First-principles data

When scheelite-type lutetium orthovanadate in I41/a (-1.2% biaxial strain in the (110) plane) is calculated with DFT (r2SCAN), the low-frequency dielectric constant is 15.9.

We ran optB88-vdW on trigonal AlHgSeI in P3m1 and found that its calculated E_gap is 0.93 eV.

When orthorhombic InLaSe3 in Pnma is calculated with DFT (PBEsol), the E_form is -1.23 eV atom⁻¹.

When Y6Ge2Te3Se in C2 is calculated with DFT (r2SCAN), the mean atomic volume is 27.3 Å³ per atom.

When rhombohedral SrGeTe2 in R-3m is calculated with DFT (PBEsol), the Debye temperature ΘD from the average sound velocity is 231.7 K.

We ran DFT (r2SCAN) on SrCaF4 in P4/mmm (1 + 1 superlattice) and found that its mean atomic volume is 14.8 Å³ per atom.

When monoclinic Sn2Cd2P3Sb in C2 is calculated with PET-OMAD-S (machine-learned potential), the mean atomic volume is 27.0 Å³ per atom.

When monoclinic In2ZnCu2Se3S2 in Cm is calculated with DFT (r2SCAN), the average distance from S to its 4 nearest neighbors is 2.371 angstrom and the average distance from Se to its 4 nearest neighbors is 2.525 angstrom.

We ran DFT (r2SCAN) on β-zirconium molybdate (-2.25% uniaxial strain along [001]) (remark: without LO-TO splitting) and found that its highest-frequency Γ mode without LO–TO splitting is 1023 cm^-1.

We ran hybrid DFT (HSE06) on TaNbCo3Ni in R3m and found that its N(E) within ~0.2 eV of EF is 0.614 states/eV per atom.

When orthorhombic Al3In2As3Sb2 in Imm2 is calculated with hybrid DFT (HSE06), the calculated E_gap is 1.03 eV.

We ran hybrid DFT (HSE06) on cubic GaNiTa in F-43m (-2% biaxial strain in the (001) plane) and found that its calculated lowest direct bandgap is 0.235 eV, its strain energy is 13.36 meV atom⁻¹ and its half-trace of the in-plane stress tensor (compression negative) is -7.107 GPa.

We ran DFT (r2SCAN) on Ta3Si in Pm-3m and found that its mean atomic volume is 16.7 Å³ per atom.

When tetragonal Sn2Au2Ca in I4/mmm is calculated with HISS, the N(E) within ~0.2 eV of EF is 0.269 states/eV per atom.

We ran DFT (r2SCAN) on monoclinic AlWS4 in C2/m and found that its average distance from Al to its 5 nearest neighbors is 2.343 angstrom.

We ran DFT (PBEsol) on monoclinic CaOCl in C2/m (remark: doubtful: two programs disagree under PBEsol) and found that its hole eff. mass (directional harmonic avg.) is 7.360 m₀.